Calculated properties

Q: What does r²SCAN give for a Ga atom (neighbours O at 1.84, 1.85 and 1.86 Å; H at 1.62 Å; nearest metal Zn at 2.95 Å; 1.62 Å from the defect) at an O vacancy holding one H (charge +1; as H on metal; the missing O was bonded to 1 In, 1 Ga and 1 Zn; nearest metals Ga at 1.9 Å, Zn at 2.2 Å, Zn at 2.7 Å, In at 3.0 Å and Ga at 3.7 Å) in amorphous In-Ga-Zn-O (In:Ga:Zn = 2:1:2) (remark: such values missed their lab check; a learned potential made the glass)?
A: The gallium-71 quadrupolar coupling C_Q is -10.3 MHz and the ηQ is 0.64.

Q: What does r2SCAN with semicore states give for a Ga atom (bonded to 5 O at 1.84 to 2.15 Å) in a-InGaO (In:Ga = 1:2) (defect-free, melt-quenched sample 6) (remark: such values missed their lab check; a learned potential made the glass)?
A: The gallium-71 quadrupolar coupling C_Q is -33.1 MHz.

Q: What does r2SCAN with semicore states give for a Ga atom (bonded to 4 O at 1.79 to 1.86 Å) in a-GaZnO (Ga:Zn = 2:1) (defect-free, melt-quenched sample 8) (remark: such values missed their lab check; a learned potential made the glass)?
A: The gallium-71 quadrupolar coupling C_Q is 16.7 MHz.

Task: estimate the r²SCAN result for a Ga atom (with a share of the trapped electrons; neighbours O at 1.90, 1.94 and 2.01 Å; H at 2.07 Å; nearest metal Ga at 2.49 Å; 1.44 Å from the defect) at an O vacancy holding one H (charge -1; as H on metal; the missing O was bonded to 3 Ga; nearest metals Ga at 1.4 Å, Ga at 1.7 Å, Ga at 2.1 Å, Ga at 3.1 Å and Ga at 3.5 Å) in a-Ga2O3 (remark: such values missed their lab check; a learned potential made the glass; metals trap two of the electrons).
Answer: gallium-71 quadrupolar coupling C_Q -26.5 MHz and ηQ 0.46